HSE predicts that a substitutional vanadium impurity at the La site in hexagonal La2O3 (overall spin moment 2 μB when the defect charge is 0, 3 μB when it is -1) (remark: one vibration describes it poorly; from an extrapolated curve; such values missed their lab check) has a Huang Rhys factor (charge -1, from the geometry of charge 0) of 67. HISS predicts that a vacancy of Te in ZnTe in F-43m (net spin 0 μB at charge +2 and 1 μB at charge +1) (remark: one charge is never the lowest (negative U); one vibration describes it poorly; such values missed their lab check) has a Huang Rhys factor (charge +2, from the geometry of charge +1) of 96, an effective phonon energy (charge +2, along the +2/+1 configuration coordinate) of 10 meV, a Huang Rhys factor (charge +1, from the geometry of charge +2) of 53, an effective phonon energy (charge +1, along the +2/+1 configuration coordinate) of 10 meV, an emission width at 0 K (electron capture at charge +2) of 0.10 eV and an emission width at 0 K (hole capture at charge +1) of 0.25 eV. HISS gives a substitutional W impurity at the Hf site complexed with an interstitial H atom (W_Hf–H_i) in m-HfO2 (spin-polarized, total moment 2 μB at charge state +1 and 1 μB at charge state 0, not the lowest-energy structure but a metastable one at charge state +1) (remark: one vibration describes it poorly; such values missed their lab check) a Huang Rhys factor (charge +1, from the geometry of charge 0) of 33, an effective phonon energy (charge +1, along the +1/0 configuration coordinate) of 107 meV, a Huang Rhys factor (charge 0, from the geometry of charge +1) of 27 and an effective phonon energy (charge 0, along the +1/0 configuration coordinate) of 91 meV. HISS gives a substitutional P impurity at the Si site complexed with a substitutional Sn impurity at the Si site (P_Si–Sn_Si) in alpha-quartz SiO2 (overall spin moment 0 μB when the defect charge is +1, 1 μB when it is 0) (remark: one vibration describes it poorly; such values missed their lab check) a Huang Rhys factor (charge +1, from the geometry of charge 0) of 100, an effective phonon energy (charge +1, along the +1/0 configuration coordinate) of 20 meV, a Huang Rhys factor (charge 0, from the geometry of charge +1) of 66, an effective phonon energy (charge 0, along the +1/0 configuration coordinate) of 25 meV and an emission width at 0 K (hole capture at charge 0) of 0.64 eV. HSE predicts that a substitutional Mg impurity at the Si site complexed with a substitutional Ti impurity at the Si site (Mg_Si–Ti_Si) in β-Si3N4 (spin-polarized, total moment 0 μB at charge state 0 and 1 μB at charge state -1, not the lowest-energy structure but a metastable one at charge state -1) (remark: one vibration describes it poorly; from an extrapolated curve; such values missed their lab check) has a Huang Rhys factor (charge 0, from the geometry of charge -1) of 18. DD-r2SCAN predicts that a missing Te atom (v_Te) in cadmium telluride (CdTe) (overall spin moment 1 μB when the defect charge is +1, 0 μB when it is 0) (remark: one charge is never the lowest (negative U); one vibration describes it poorly; such values missed their lab check) has a Huang Rhys factor (charge +1, from the geometry of charge 0) of 120, an effective phonon energy (charge +1, along the +1/0 configuration coordinate) of 5 meV, a Huang Rhys factor (charge 0, from the geometry of charge +1) of 91 and an effective phonon energy (charge 0, along the +1/0 configuration coordinate) of 14 meV. HSE gives As on O's site in bixbyite In2O3 in Ia-3 (net spin 0 μB at charge +5 and 1 μB at charge +4, in a metastable form at charge +5) (remark: it has rearranged away from the named sites; one charge is never the lowest (negative U); an unsure charge correction; one vibration describes it poorly; from an extrapolated curve; such values missed their lab check) a Huang Rhys factor (charge +4, from the geometry of charge +5) of 62. DD-r2SCAN gives Ni on Zr's site in monoclinic ZrO2 in P21/c (net spin 2 μB at charge -2 and 1 μB at charge -3) (remark: one vibration describes it poorly; from an extrapolated curve; such values missed their lab check) a Huang Rhys factor (charge -3, from the geometry of charge -2) of 73. HSE gives an interstitial H atom (H_i) in cubic calcium fluoride (CaF2) in Fm-3m (overall spin moment 0 μB when the defect charge is +1, 1 μB when it is 0) (remark: one charge is never the lowest (negative U); one vibration describes it poorly; from an extrapolated curve; such values missed their lab check) a Huang Rhys factor (charge 0, from the geometry of charge +1) of 150. r²SCAN predicts that an interstitial Fe atom (Fe_i) in alpha-Al2O3 in R-3c (overall spin moment 1 μB when the defect charge is -1, 2 μB when it is -2) (remark: one charge is never the lowest (negative U); the spin is unsure; a lower electronic state was found; one vibration describes it poorly; from an extrapolated curve; such values missed their lab check) has a Huang Rhys factor (charge -2, from the geometry of charge -1) of 48.